Computed values

Formula, Space group, System, Method, Remark, Result
monoclinic HfO2, P2_1/c, "complex formed by a carbon substitutional on oxygen and a calcium substitutional on hafnium, charge -1, spin 1/2, on the O site with 3 Hf at a mean 2.08 Å, about C1 symmetry, nucleus: O with 3 Hf at 2.05 to 2.09 Å, 2.76 Å from the atom with the most spin", DD-PBE0 on HSE06 geometries, "the sign means little, as η is near 1", C_Q(¹⁷O) -0.88 MHz
nitrogen substituting for oxygen near the interface of amorphous Al2O3 on amorphous InGaZnO4, -, "1.4 Å into the amorphous Al2O3 from interface 2, at a site bonded to 3 Al, Fermi level at the VBM of amorphous InGaZnO4, against N2 molecules and O2 molecules", HISS, one site in one model; includes a wider rearrangement of the stack; not converged with the cell's size; an unsure charge correction; not checked against measurements, formation energy (q = +5) -4.99 eV; formation energy (q = +4) -3.28 eV
amorphous Ga2O3 (a-Ga2O3), -, "O atom (bonded to 3 Ga; 3.08 Å from the defect) at an O vacancy (charge +2; the missing O was bonded to 3 Ga; nearest metals Ga at 1.7 Å, Ga at 2.0 Å, Ga at 2.8 Å, Ga at 3.3 Å and Ga at 3.3 Å)", DFT-r2SCAN, such values missed their lab check; a learned potential made the glass; includes a lasting rearrangement of the glass, nuclear quadrupole coupling constant C_Q of ¹⁷O 6.25 MHz; quadrupole asymmetry parameter η 0.51
O vacancy with added N near the interface of SiO2 on Si0.75Ge0.25(001) strained to Si, -, "z = 0.3 Å into Si0.75Ge0.25, with z = 0 at interface 1", DFT-HSE06, one site in one model; not checked against measurements, "ΔE_rxn for passivation at E_F = (E_C + E_V)/2 of Si0.75Ge0.25 (molecular N2 reservoir, negative = exothermic) -1.08 eV; reaction energy for defect + NH3 → passivated defect + 3/2 H2 (negative if exothermic), Fermi level at midgap of Si0.75Ge0.25 0.03 eV"
diamond cubic Si, Fd-3m, "complex formed by substitutional aluminum and interstitial nickel, spin magnetic moments of 1 and 0 μB in charge states 0 and -1, respectively", DFT-r2SCAN, such energies were too low in their lab check, "E_em for electron capture at q = 0 (vertical, if radiative) 0.28 eV; vertical optical ionization energy, electron to the conduction band, initial charge state -1 0.47 eV; vertical emission energy for radiative hole capture at charge state -1 0.31 eV; vertical photoionization energy for hole emission from charge state 0 0.49 eV"
gas-phase dissociative ionization e⁻ + Pd(NH2)(acac) → Pd(acac)⁺ + NH2 + 2 e⁻, -, acac: acetylacetonato, ωB97M-V//ωB97X-D3(BJ), not checked against measurements, thermochemical threshold at 0 K 9.72 eV
gaseous VMe3, -, name: trimethylvanadium, binary-encounter-Bethe (BEB) theory on G0W0 levels//ωB97X-D3(BJ), not checked against measurements, total ionisation cross section σ_ion for 70 eV electrons 14.9 Å²; total ionisation cross section σ_ion for 100 eV electrons 14.4 Å²; total ionisation cross section σ_ion for 200 eV electrons 11.4 Å²; total ionisation cross section σ_ion for 500 eV electrons 6.74 Å²; total ionisation cross section σ_ion for 1000 eV electrons 4.09 Å²
m-ZrO2, -, "complex formed by a germanium substitutional on zirconium and a strontium substitutional on zirconium, most stable geometry for each charge state", DFT-r2SCAN, not checked against measurements, "trace of the relaxation volume tensor for q = -2, E_F at the VBM 11.3 Å^3; Ω_rel for q = -2 with E_F at the conduction-band minimum 11.1 Å^3; dE_f/dε_∥ ((001) biaxial strain, tension positive, charge state -2, E_F = E_VBM) -112 meV/%; strain derivative of the defect formation energy under uniaxial tension along [100], charge state -2, Fermi level at the VBM -137 meV/%"
hexagonal La2O3, P-3m1, "complex formed by an aluminum substitutional on lanthanum and a nitrogen substitutional on oxygen, most stable geometry for each charge state", DFT-r2SCAN, the supercell may bias an open shell's anisotropy; not checked against measurements, "P_min (q = +4, E_F at VBM), lowest principal value of the elastic dipole tensor P_ij (P > 0 for expansion) -0.7 eV; P_2 (principal elastic dipole components ordered P_1 ≤ P_2 ≤ P_3, positive = expansive), q = +4, E_F = E_VBM 3.6 eV; largest eigenvalue of the defect force-dipole tensor at charge +4, with the Fermi level at the valence band edge (positive when the defect expands the lattice) 13.7 eV"
gas-phase dissociative electron attachment e⁻ + BCl2(hfac) → BCl2 + hfac⁻, -, hfac: hexafluoroacetylacetonato, B2GP-PLYP-D3(BJ)//ωB97X-D3(BJ), not checked against measurements, thermochemical threshold at 0 K 1.41 eV
ordered AlSb0.5As0.5, P-4m2, "niobium substitutional on aluminum, alloy with an ordered atomic arrangement", DFT-HSE06, -, "nearest-neighbour distance d_NN of Nb (neighbour: As), charge +1 2.52 Å; displacement of Nb from the lattice site in charge state +1 0.21 Å; nearest-neighbour distance d_NN of Nb (neighbour: As), charge 0 2.56 Å; displacement of Nb from the lattice site in charge state 0 0.14 Å"
Al-doped antipolar orthorhombic Pbca HfO2 with 12.5% Al on the cation sites and 3.12% charge-compensating O vacancies on the O sites, -, "in-plane cell vectors of the polar phase's (001) plane scaled by 0% biaxial strain, own orientation of lowest energy, one special quasi-random Hf28Al4O62 cell", r2SCAN+rVV10, not checked against measurements, "shortest pseudocubic lattice parameter 4.973 Å; pseudocubic lattice parameter b_pc, with a_pc ≤ b_pc ≤ c_pc 4.985 Å; longest pseudocubic lattice parameter 5.248 Å"
AlH(CH3)2···F pre-reaction complex for gas-phase abstraction leading to AlH(CH2)(CH3) + HF, -, spin-1/2 state, PW6B95-D3(BJ)//ωB97X-D3(BJ), not checked against measurements, H − H(separated reactants) at 298 K -350.0 kJ mol⁻¹
ordered Hf0.5Zr0.5O2, Pc, "complex formed by an aluminum substitutional on hafnium and an aluminum substitutional on hafnium, polar orthorhombic phase, Hf and Zr in alternate (001) planes, charge -1, spin 1/2, about C1 symmetry, nucleus: Zr with 7 O at 2.03 to 2.33 Å, 2.22 Å from the atom with the most spin", PBEsol on HSE06 geometries, this charge is never the stable one; the isotropic part is numerically unsure by about 3 MHz; the isotropic part lacks core polarization, ⁹¹Zr Fermi contact term A_iso 3.77 MHz
hexagonal GaN, -, "hydrogen substitutional on nitrogen, neutral charge state, relaxed off-site H, interstitial-vacancy-like configuration", HSE06 (partly with r2SCAN force constants) + T-matrix, "not checked against measurements; from a small supercell, whose images affect the defect strongly", "first (lowest) phonon-scattering resonance frequency, from phase shifts, whether sharp or broad 2.8 THz"
amorphous In-Ga-Zn oxide (In:Ga:Zn = 1:1:4), -, "O atom (bonded to 1 In and 3 Zn; 2.91 Å from the defect) at an O vacancy with one H 4.2 Å away (charge -1; as H on metal; the missing O was bonded to 4 Zn; the metals nearest to the vacant site are Zn at 1.5 Å, Zn at 1.7 Å, In at 2.1 Å, Zn at 2.7 Å and Zn at 3.3 Å)", DFT-r2SCAN, "such values missed their lab check; a learned potential made the glass; it may ionize in a larger cell; metals trap two of the electrons, and in HSE06 such forms are almost never as stable as charge +1; the sign means little, as η is near 1", nuclear quadrupole coupling constant C_Q of ¹⁷O 2.82 MHz; quadrupole asymmetry parameter η 0.99
Mg at the Σ7 (321)[-111] symmetric tilt grain boundary in bcc Mo, -, "substituting for Mo, 5.38 solute atoms per nm²", DFT-r2SCAN, the solute changed the boundary's structure, nearest-neighbour Mg–Mg spacing (minimum) 2.73 Å; nearest-neighbour Mg–Mo spacing (minimum) 2.78 Å; Mg solute Bader net charge 1.52 e; expansion normal to the boundary relative to the clean boundary 0.11 Å
the aqueous cleavage of the Ge-Si bond of Ge(SiH3)(OH)2-SiH3 (a cluster model of SiGe) by HF, -, "4 further explicit waters, etchant at 1 mol/L, direct path with no adduct", ωB97M-V/C-PCM//B3LYP-D4, this method missed its lab check; the change with temperature is unreliable; ωB97M-V's barriers for Ge and SiGe are far above those from measured etch rates, log10(k_Eyring/s⁻¹) per bond at 80 °C with 1 mol/L etchant -11.7
ScAl, Pm-3m, "free-standing 0.48 nm thick (110) film, 2 atomic layers, 300 K, current along [001]", PBEsol on rescaled r2SCAN geometries, not checked against measurements, width-normalised Sharvin conductance G_Sh/W 3.75 G₀/nm; area-specific ballistic conductance G_bal/A 0.614 ×10¹⁵ S/m²; ballistic conductance per unit area normalised by its bulk value 1.65; σ/σ_bulk (same constant τ) 1.59
"gallium zinc oxide (amorphous, 1 Ga per 1 Zn)", -, "Ga atom (neighbours O at 1.84, 1.84, 1.85 and 1.95 Å; H at 1.96 Å; nearest metal Zn at 2.84 Å; 1.96 Å from the defect) at an O vacancy with one H 2.5 Å away (charge 0; as H on metal; the missing O was bonded to 1 Ga and 2 Zn; the metals nearest to the vacant site are Ga at 1.6 Å, Zn at 1.7 Å, Zn at 2.3 Å, Ga at 3.2 Å and Ga at 3.4 Å)", HSE06 on r2SCAN geometries, a learned potential made the glass; this form is never the stable one in HSE06, atomic s spin population ρ_s in the PAW sphere -0.001 electrons; p spin population ρ_p inside the atom's PAW sphere 0.001 electrons; d-orbital spin population in the atom's PAW sphere 0.003 electrons
m-HfO2(001)/a-SiO2 heterostructure, -, O atom (bonded to 3 Hf at 2.01 to 2.09 Å; 2.4 Å from the defect's centre; 3.3 Å into the monoclinic HfO2 from the interface) at an O vacancy (charge 0; 2.5 Å into the monoclinic HfO2 from the interface) in a stack, HSE06 ΔSCF, atoms' shifts narrowly missed their lab check; one small model of the interface, O 1s core-level shift (CLS) referenced to the mean binding energy within the m-HfO2 in the absence of the defect -0.24 eV
HF-mediated Si–N bond cleavage in the SiF3-N(SiH3)2 cluster model of SiN_x in water, -, "no further explicit waters, etchant at 1 mol/L, associative path", ωB97M-V/SMD//B3LYP-D4, this method missed its lab check; ωB97M-V's Si-N barriers are far below those from measured etch rates, gas-phase electronic component of the free-energy barrier at 25 °C 78.1 kJ mol⁻¹; continuum solvation contribution to ΔG‡ at 25 °C -14.9 kJ mol⁻¹; zero-point component ΔE_ZPE of the Gibbs activation energy at 25 °C 0.3 kJ mol⁻¹; thermal enthalpy contribution to the Gibbs free energy of activation at 25 °C -2.5 kJ mol⁻¹; entropy term (-TΔS) of the free energy barrier at 25 °C 35.2 kJ mol⁻¹
bromellite (BeO), -, "antimony substitutional on beryllium, charge state +3", r2SCAN + T-matrix, not checked against measurements; the defect's scattering is probably a little low; a charged defect's resonance can depend on the cell's size; its structure depends on the supercell's size, "first (lowest) phonon-scattering resonance frequency, from phase shifts, whether sharp or broad 4.1 THz"
N adatom on the Al-terminated (100) surface of NiAl, -, -, optB88-vdW//rev-vdW-DF2, the same calculation in rev-vdW-DF2 missed its lab check, formation energy relative to NH3(g) and H2(g) -0.80 eV
α-cristobalite SiO2(101) with 4.9 single silanols per nm², -, "reaction O-SiHMe2* + O3 → O-SiHMe(OOOMe)* (oxidant's insertion; following O-H* + SiH2Me2 → O-SiHMe2* + H2; the grafted Si is bonded to one O of the surface), 1.63 nm² cell", rev-vdW-DF2//r2SCAN+rVV10, not checked against measurements, "ΔE_ads before reaction (negative if bound) -0.30 eV; energy of reaction from isolated reactants to product, at the best site identified -2.89 eV"
"gallium zinc oxide (amorphous, 1 Ga per 2 Zn)", -, "Zn atom (bonded to 4 O; 2.62 Å from the defect) at an O vacancy holding two H (charge +2; as one H on metal and a hydroxyl; the missing O was bonded to 1 Ga and 3 Zn; nearest metals Ga at 1.7 Å, Zn at 2.1 Å, Zn at 2.3 Å, Zn at 2.9 Å and Ga at 3.4 Å)", HSE06 on r2SCAN geometries, such values missed their lab check; a learned potential made the glass, electric quadrupole interaction constant C_Q(⁶⁷Zn) 25.6 MHz
water attack on cluster-modeled ZrO2 (Zr(OH)3-OZr(OH)3) with Zr-O bond rupture in aqueous solution, -, "no further explicit solvent waters, etchant at 1 M, hydrolysis pathway", ωB97M-V/C-PCM//B3LYP-D4, "this method missed its lab check; the change with temperature is unreliable; the metal has fewer neighbors than in many solids, so may react far more easily than its film; the metal may hold too few waters; ωB97M-V's barriers on metals are below measured ones; forms with a further bridge, which can be much lower, were left out", log10 of the reaction rate per bond in 1/s from the Eyring equation for pure water at 80 °C 2.0; log10 of the reaction rate per bond in 1/s from the Eyring equation for pure water at 160 °C 3.9
aqueous cleavage of the Si-Si bond of SiH(NH2)2-SiH3 (a cluster model of silicon-rich nitride) by water, -, "extra explicit H2O: 3, medium: pure water, mechanism: associative", LC-ωPBE-D3(BJ)/SMD//B3LYP-D4, this method missed its lab check, "relative Gibbs energy of the pre-reactive complex (25 °C, separated reactants as zero) 16.4 kJ mol⁻¹; free energy of activation from the separated reactants to the first transition state at 25 °C (Si–O bond formation with 2 hydrogen transfers) 68.6 kJ mol⁻¹; ΔG(INT1, adduct) at 25 °C relative to separated reactants -8.4 kJ mol⁻¹; G_rel of the 2nd TS (H transfer, 25 °C, reference: reactants at infinite separation) 16.8 kJ mol⁻¹; ΔG(separated reactants → adduct Int2) at 25 °C -2.3 kJ mol⁻¹; G_rel of the 3rd TS (Si-O bond-forming step, T = 25 °C, zero at separated reactants) 35.8 kJ mol⁻¹"
thermal ZrI4/Al(CH3)3/H2 ALD process for ZrAl3 on the Al-terminated (110) face of D0₂₃-type ZrAl3, -, "doses: 10 Pa for 2 s then 100 Pa for 10 s then 100 Pa for 10 s, with 5 s purges", a mean-field microkinetic model on r2SCAN+rVV10//rev-vdW-DF2 (worse than guessing on published processes), "this model missed its lab check; saturation is unsure, as dense layers rebuild the surface; the cycles deposit an excess of the co-reactant's metal, off the film's composition, with solid C favoured; the amount may depend on the film's assumed reach; the co-reactant alone keeps depositing its own metal", net growth per cycle of aluminum at a deposition temperature of 400 °C 70 atoms/nm²; net growth per cycle of zirconium at a deposition temperature of 400 °C 5.4 atoms/nm²
"slab of Ge(100)-(2×1) with one OH and one H bonded to every dimer, OH lining one side of the row and H the other", -, "etch step (*Ge)2(*GeH)Ge(OH) + HCl(g) → (*Ge)2GeCl(OH) + *GeH2 (HCl breaking the Ge-Ge dimer bond), at the Ge initially bonded to O at 1.80 Å and to Ge at 2.44, 2.45 and 2.51 Å, breaking its 2.51 Å bond, 1.28 nm² cell", HSE06-D3(BJ)//r2SCAN+rVV10, r2SCAN+rVV10 missed its lab check on barriers; a higher saddle may lie on the way; a lower path may exist; a proton is already shared or passed in the adsorbed state, activation energy from the adsorbed state 1.76 eV
Al7BN8, Cm, "lithium substitutional on boron, alloy with an ordered atomic arrangement", r2SCAN with HSE06 band edges, a further charge may be stable, upper limit of the stable charge-state range 4 e; minimum stable charge q_min -2 e
amorphous In-Ga-Zn oxide (In:Ga:Zn = 3:1:1), -, "O atom (bonded to 3 In; 3.07 Å from the defect) at an O vacancy holding one H (charge -1; as H on metal; the missing O was bonded to 2 In and 1 Ga; nearest metals In at 2.0 Å, Ga at 2.2 Å, In at 2.3 Å, In at 3.4 Å and Ga at 3.6 Å)", LAK on r2SCAN geometries, "such values missed their lab check; a learned potential made the glass; metals trap two of the electrons, and in HSE06 such forms are almost never as stable as charge +1", nuclear quadrupole coupling constant C_Q of ¹⁷O 4.09 MHz